DFT results

crystal  symmetry  case  theory  result
BaY₃O₂F₉  P6̄m2  -  r²SCAN+rVV10  density 4.30 g/cm³; energy above competing phases 153 meV/atom; cohesive energy 5.90 eV/atom
chalcopyrite-type CuPN₂  -  temperature: 300  DFT-HSE06  lattice thermal conductivity in its best direction at 300 K by the Boltzmann equation in HSE06 21.28 W/(m K); mean lattice thermal conductivity with one isotope of each element at 300 K by the Boltzmann equation in HSE06 18.66 W/(m K); share of the heat-carrying phonons' scattering that is by four-phonon collisions at 300 K by the Boltzmann equation in HSE06 18.6 %; free path beyond which half of the heat is carried at 300 K by the Boltzmann equation in HSE06 496.3 nm; lattice thermal conductivity along a at 300 K by the Boltzmann equation in HSE06 17.26 W/(m K); lattice thermal conductivity along b at 300 K by the Boltzmann equation in HSE06 17.26 W/(m K)
Pd₃P₂Se₆S₂  P3̄m1  -  DFT-HSE06  calculated band gap 2.13 eV
HgCd₂BeTe₄ (mercury cadmium beryllium telluride)  Pmn2₁  -  r²SCAN+rVV10  shear modulus 18 GPa; Young's modulus 47 GPa
intermetallic Cs₃Ag₂  C2/m  spin-orbit: if heavy  isotropic Eliashberg theory in r²SCAN  superconducting temperature by isotropic Eliashberg theory in r2SCAN, with any correction for spin-orbit coupling 0.0 K
CuTa3O8  Ibam  -  r²SCANh  static permittivity 38.7
Mn₃FeGe₂ (manganese iron germanide)  Ibam  (011) surface plane  DFT-r2SCAN  surface energy 1.21 J/m2
TiLuLaBaO₆  Pc  -  r²SCAN with the gap of HSE06, with independent particles  highest principal long-wave refractive index 2.12; energy of the single oscillator that stands for its dispersion 8.9 eV
α-TiO  C2/m  (010) surface  DFT-PBEsol  surface energy 1.35 J/m2
SrNi2Ge  P63/mmc  (0001) surface, no spin  DFT-PBEsol  work function 2.22 eV
intermetallic NiBe₂Al₄  Cmcm  -  DFT-PBEsol  energy of formation -0.14 eV/atom
CuBeSi  F-43m  -  DFT-r2SCAN  net moment 0.00 μB/atom
zinc-blende Ge₀.₅Si₀.₅  -  -  r²SCAN+rVV10  net moment 0.00 μB/atom
Pd₆K₇Se₁₂I  R3m  -  DFT-HSE06  calculated least direct gap 1.40 eV; density 4.47 g/cm³; energy above competing phases 56 meV/atom
Ir₂B (iridium boride)  P6₃/mmc  (202̄1) surface plane  DFT-r2SCAN  surface energy 2.13 J/m2
KBO₂  R3̄c  -  DD-r²SCANH  calculated band gap 8.58 eV
CAsOF₇  Cm  -  the Bethe-Salpeter equation for an X-ray absorption spectrum (on r²SCAN's bands)  cross-section at the first peak of the C K edge by the Bethe-Salpeter equation 9.80 Mb
Cu₃TaPo₄  Fmm2  (110) surface plane  DFT-r2SCAN  surface energy 0.42 J/m2
ordered SnSb₀.₅As₁.₅  Imm2  start: r²SCAN  G0W0 from r²SCAN  lifetime of electrons at 2 eV by G0W0 11.8 fs; inelastic mean free path of electrons at 2 eV by G0W0 10.9 nm; lifetime of holes at 2 eV by G0W0 10.4 fs; inelastic mean free path of holes at 2 eV by G0W0 7.7 nm; inelastic mean free path of electrons at 5 eV by G0W0 2.2 nm
Ag₂InGaTe₄ (silver indium gallium telluride)  I4̄  temperature: 900, bands: hse06, carriers: holes, doping: 19  strained cells' stresses (r²SCAN+rVV10)  longitudinal modulus, as AMSET was given it 67 GPa
RaHg  Cmcm  (150) surface  DFT-r2SCAN  work function 2.37 eV
TlGeTe₂  I4/mcm  (111) surface plane  r²SCAN+rVV10  work function 4.15 eV
TlCdO₂ (thallium cadmium oxide)  P4/mmm  -  DFT-r2SCAN  shear modulus 36 GPa; Young's modulus 99 GPa
Ga₃AsS₃  R3m  (101̄4) surface plane  r²SCAN+rVV10  surface energy 0.70 J/m2